First-principles data

r²SCAN+rVV10 gives N in P63/mmc (ε_[11-20] = +4.5%, uniaxial) a strain energy per atom of 0.237 meV atom⁻¹ and a uniaxial stress (+ tensile, − compressive) of 0.163 GPa. HSE06 gives CaPdAl6 in P4/mmm (-1.6% (001) biaxial strain) (remark: doubtful) a strain energy per atom of 3.774 meV atom⁻¹. r²SCAN predicts that Mg3Zn4O7 in R3m (+3% biaxial strain in (0001), no Poisson relaxation) has a strain energy per atom of 20.63 meV atom⁻¹ and a mean biaxial stress (tension positive) of 8.780 GPa. r²SCAN predicts that SiGe in P-6m2 (+3.6% shear strain between [0001] and [11-20]) has a strain energy per atom of 4.578 meV atom⁻¹ and a shearing stress (τ) of 1.910 GPa. PBEsol gives kesterite-type MgCu2SnSe4 ([110]–[001] shear strain: +3%) a strain energy per atom of 1.917 meV atom⁻¹ and a shearing stress (τ) of 0.879 GPa. r²SCAN predicts that Mg2Zn2S3Te in R3m (+0.75% (0001) biaxial strain) has a strain energy per atom of 0.912 meV atom⁻¹ and a mean biaxial stress (tension positive) of 0.821 GPa. rVV10 gives BiRhI6 in C2 (-2.25% uniaxial strain along [100], other dimensions held) a strain energy per atom of 1.756 meV atom⁻¹ and a uniaxial stress (+ tensile, − compressive) of -0.664 GPa. PBEsol predicts that ZnAl2Se4 in I-42m (+1% biaxial strain in the (110) plane) has a strain energy per atom of 1.477 meV atom⁻¹ and a mean biaxial stress (tension positive) of 0.995 GPa. PET-OMat-S (machine-learned potential) predicts that Mg2Cu3S4Te in R3m (ε_[0001] = +3%, uniaxial) has a strain energy per atom of 4.615 meV atom⁻¹ and a uniaxial stress (+ tensile, − compressive) of 2.275 GPa. PBEsol gives Cs2HgPo2 in C2/m (ε_[001] = +0.5%, uniaxial) a strain energy per atom of 0.084 meV atom⁻¹ and a uniaxial stress (+ tensile, − compressive) of 0.035 GPa. MACE-MPA-0 (machine-learned potential) gives Y2TeSeF2 in C2/m (+0.5% (010) biaxial strain) a strain energy per atom of 0.405 meV atom⁻¹ and a mean biaxial stress (tension positive) of 0.545 GPa. EAM (force field) gives L10 AuCu (ε_[110] = -1%, uniaxial) a strain energy per atom of 0.258 meV atom⁻¹ and a uniaxial stress (+ tensile, − compressive) of -0.564 GPa. PBEsol gives chalcopyrite AgGaTe2 (+3% biaxial strain in (110), no Poisson relaxation) a strain energy per atom of 17.36 meV atom⁻¹ and a mean biaxial stress (tension positive) of 2.898 GPa. PBEsol predicts that Sr2FeO2F2 in I4/mmm (ε_[110] = -3.6%, uniaxial) (remark: doubtful) has a strain energy per atom of 7.747 meV atom⁻¹ and a uniaxial stress (+ tensile, − compressive) of -5.155 GPa. r²SCAN gives Li2CdSnS4 in I-42m (+3% biaxial strain in the (001) plane, other dimensions held) a strain energy per atom of 12.09 meV atom⁻¹ and a mean biaxial stress (tension positive) of 2.671 GPa. PET-MAD-S 1.6 (machine-learned potential) gives Sn3Ge8Si in P3m1 ([11-20]–[0001] shear strain: +2.25%) a strain energy per atom of 1.096 meV atom⁻¹ and a shearing stress (τ) of 0.616 GPa. PET-MAD-S 1.6 (machine-learned potential) gives MgLaY in I4mm ([110]–[001] shear strain: +1.12%) a strain energy per atom of 0.376 meV atom⁻¹ and a shearing stress (τ) of 0.310 GPa. r²SCAN+D3(BJ) predicts that AgAuCl4 in C2/c (-2% biaxial strain in the (001) plane) has a strain energy per atom of 1.178 meV atom⁻¹ and a mean biaxial stress (tension positive) of -0.409 GPa. PBEsol gives B2NP in Pmn21 (+5.4% shear strain between [100] and [010]) a strain energy per atom of 16.09 meV atom⁻¹ and a shearing stress (τ) of 10.98 GPa. HSEsol predicts that Sn4SiGe3 in Pmm2 ([001]–[100] shear strain: +2.25%) has a strain energy per atom of 1.915 meV atom⁻¹ and a shearing stress (τ) of 0.993 GPa. PBEsol gives 2H delafossite CuAlO2 (+1% (11-20) biaxial strain) a strain energy per atom of 2.563 meV atom⁻¹ and a mean biaxial stress (tension positive) of 4.657 GPa. r²SCAN gives Al3PAs2 in Imm2 (+3% biaxial strain in the (001) plane, other dimensions held) a strain energy per atom of 21.33 meV atom⁻¹ and a mean biaxial stress (tension positive) of 4.873 GPa. r²SCAN gives In2S in Cmcm (-1.5% (001) biaxial strain) (remark: doubtful) a strain energy per atom of 4.928 meV atom⁻¹. rigid-ion Morse (force field) gives rocksalt SrO in Fm-3m (ε_[111] = -0.8%, uniaxial) a strain energy per atom of 0.255 meV atom⁻¹ and a uniaxial stress (+ tensile, − compressive) of -0.593 GPa.